DFT results

Calculations on the dissociation of adsorbed CCCHCHCO into adsorbed CCHCHCC and O on Ir(100) with rev-vdW-DF2 yield a C-O distance in the transition state (breaking bond) of 2.00 Å, a magnitude of the transition state's imaginary frequency (rigid slab) of 366 cm-1, a net Bader charge on the adsorbate in the transition state of -1.33 e and a zero-point correction to the forward barrier of -0.06 eV.
Calculations on the reaction CH3OH* → CH3* + OH* on Rh(111) precovered with 1.9 (MeCp) per nm² (slab cell with a surface area of 1.57 nm²) with rev-vdW-DF2 yield a C-O distance in the transition state (breaking bond) of 1.96 Å, a magnitude of the transition state's imaginary frequency (rigid slab) of 596 cm-1, a net Bader charge on the adsorbate in the transition state of -0.23 e and a zero-point correction to the forward barrier of -0.10 eV.